Simulation summary

intermetallic Mg₁₂In₃Bi [P4/mmm, tetragonal], copper atom occupying a magnesium lattice site (site 1 of 5), substituted fraction x = 1/24 / HSEsol (remark: doubtful) / density of states within about 0.4 eV of the Fermi level 0.324 states/eV per atom
intermetallic Hf₆FeNi [Fmmm, orthorhombic] / r²SCAN (remark: doubtful: a missing or small moment may come from starting with too little spin, or none) / density of states within about 0.4 eV of the Fermi level 0.943 states/eV per atom
yttrium rhodium antimonide YRhSb [F4̄3m, cubic], lanthanum atom occupying an yttrium lattice site, substituted fraction x = 1/8 / GGA-PBEsol / density of states within about 0.4 eV of the Fermi level 0.931 states/eV per atom
La3Pd2Ge4 [C2/m] / r²SCAN / density of states within about 0.4 eV of the Fermi level 0.518 states/eV per atom
intermetallic RhCu₃Al₆ [P3m1, trigonal] / HSE / density of states within about 0.4 eV of the Fermi level 0.155 states/eV per atom
rubidium palladium silver fluoride Rb₂PdAgF₆ [I4/mmm, tetragonal], neutral interstitial silver, 30 atoms/cell / DFT-LDA / density of states within about 0.4 eV of the Fermi level 0.240 states/eV per atom
intermetallic ScIr₂In [P4/mmm, tetragonal] / vdW-DF-cx / density of states within about 0.4 eV of the Fermi level 0.226 states/eV per atom
intermetallic La₃ScNi₈ [Cm, monoclinic], neutral nickel vacancy defect (site 1 of 4), 36 atoms/cell / N12 / density of states within about 0.4 eV of the Fermi level 0.723 states/eV per atom
intermetallic ZrTi₂Pt₉ [P4/mmm, tetragonal], tantalum atom occupying a titanium lattice site, substituted fraction x = 1/4 / r²SCAN (remark: doubtful: the average over energy may be far from the value at the Fermi level itself, and can even change the other way) / density of states within about 0.4 eV of the Fermi level 0.715 states/eV per atom
intermetallic CaMg₂Au₂ [P4/mmm, tetragonal], neutral gold on the calcium site, 30 atoms/cell / rMS-RPBEl (remark: doubtful: the cell's symmetry or starting geometry may have kept it from a lower structure) / density of states within about 0.4 eV of the Fermi level 0.410 states/eV per atom
lithium strontium iridium oxide LiSr₃IrO₆ [R3̄c, rhombohedral], barium atom occupying a strontium lattice site, substituted fraction x = 1/12 / GGA-PBEsol / density of states within about 0.4 eV of the Fermi level 0.399 states/eV per atom / spin polarisation near the Fermi level -47.84 % / net spin moment of the cell 7.975 μB / largest spin moment on one atom 0.896 μB
niobium tungsten chromium nitride Nb₄WCr₃N₄ [Amm2, orthorhombic], neutral chromium vacancy defect (14-fold site), 24 atoms/cell / DFT-LDA / density of states within about 0.4 eV of the Fermi level 0.479 states/eV per atom
strontium rhodium phosphide SrRh₄P₃ [P4/mmm, tetragonal], neutral strontium vacancy defect, 32 atoms/cell / rVV10 / density of states within about 0.4 eV of the Fermi level 0.387 states/eV per atom
intermetallic Au₂Ag₇InSn₂ [P3m1, trigonal], neutral gold vacancy defect (next to 6 Ag and 6 Au), 48 atoms/cell / HSE / density of states within about 0.4 eV of the Fermi level 0.270 states/eV per atom
intermetallic Mg₁₄AgIn [P4/mmm, tetragonal], neutral magnesium vacancy defect (site 4 of 5), 32 atoms/cell / r²SCAN / density of states within about 0.4 eV of the Fermi level 0.422 states/eV per atom
iron aluminum germanide Fe₆AlGe [P6̄m2, hexagonal], manganese atom occupying an iron lattice site (site 1 of 2), substituted fraction x = 1/18 / GGA-PBEsol / density of states within about 0.4 eV of the Fermi level 0.888 states/eV per atom / spin polarisation near the Fermi level -9.37 % / net spin moment of the cell 36.15 μB / largest spin moment on one atom 2.149 μB
AlB2-type ScB₂, molybdenum atom occupying a scandium lattice site, substituted fraction x = 1/18 / r2SCAN+D3(BJ)+SOC / density of states within about 0.4 eV of the Fermi level 0.250 states/eV per atom
Y₃Sc₃RhPbSi [P6̄, hexagonal] / HSE (remark: doubtful: the average over energy may be far from the value at the Fermi level itself, and can even change the other way) / density of states within about 0.4 eV of the Fermi level 0.743 states/eV per atom
niobium chromium nitride NbCrN [P4/nmm, tetragonal], vanadium atom occupying a niobium lattice site, 25% V doping / HSE / density of states within about 0.4 eV of the Fermi level 0.309 states/eV per atom
rhodium germanide Rh₇Ge [Pmm2, orthorhombic] / r²SCAN / density of states within about 0.4 eV of the Fermi level 1.255 states/eV per atom
intermetallic Zr₆RhSn [Pm3̄, cubic], gold atom occupying a rhodium lattice site, substituted fraction x = 1/4 / r2SCAN+SOC / density of states within about 0.4 eV of the Fermi level 1.014 states/eV per atom
intermetallic Pt₂Pd₃ [I4/mmm, tetragonal], lithium atom occupying a palladium lattice site (next to 8 Pd and 4 Pt), substituted fraction x = 1/15 / HSE / density of states within about 0.4 eV of the Fermi level 1.034 states/eV per atom
lanthanum palladium nickel arsenide La₂PdNi₃As₄ [P4̄m2, tetragonal], neutral lanthanum vacancy defect, 30 atoms/cell / r2SCAN+rVV10 / density of states within about 0.4 eV of the Fermi level 0.551 states/eV per atom
intermetallic MnAl [P4/mmm, tetragonal] / AM05 / density of states within about 0.4 eV of the Fermi level 0.617 states/eV per atom / spin polarisation near the Fermi level -41.67 % / largest spin moment on one atom 2.253 μB; vs expt.: MnAl (τ, P4/mmm): ordered moment 1.94 μB (for Mn)
intermetallic Hf₃Pd₄ [R3̄, rhombohedral] / r²SCAN / density of states within about 0.4 eV of the Fermi level 0.573 states/eV per atom
intermetallic LaIrZn [Imma, orthorhombic] / GGA-PBEsol / density of states within about 0.4 eV of the Fermi level 0.655 states/eV per atom
intermetallic Sc₃Au₂Cu [P3̄m1, trigonal], hafnium atom occupying a scandium lattice site (next to 4 Au and 4 Cu), 5.56% Hf doping / r²SCAN / density of states within about 0.4 eV of the Fermi level 0.693 states/eV per atom
SrMnAsO6 [P312], neutral O interstitial, 27-atom cell / r²SCAN (remark: doubtful: the run may have ended in a false, metastable or unconverged electronic or spin state) / density of states within about 0.4 eV of the Fermi level 0.262 states/eV per atom / spin polarisation near the Fermi level 81.97 % / net spin moment of the cell 8 μB / largest spin moment on one atom 2.428 μB
niobium gallium antimonide Nb₅Ga₂Sb [I4/mcm, tetragonal], neutral interstitial niobium, 32 atoms/cell / r²SCAN / density of states within about 0.4 eV of the Fermi level 0.443 states/eV per atom
BaCa2Au2 [Cmc21], La substituting for Ba, 1 in 6 / r²SCAN / density of states within about 0.4 eV of the Fermi level 0.702 states/eV per atom
intermetallic IrRhIn₂ [P4/mmm, tetragonal], silver atom occupying a rhodium lattice site, substituted fraction x = 1/8 / HSE / density of states within about 0.4 eV of the Fermi level 0.328 states/eV per atom
intermetallic Pt₃Sn₄ [R3̄m, rhombohedral] / SCAN / density of states within about 0.4 eV of the Fermi level 0.307 states/eV per atom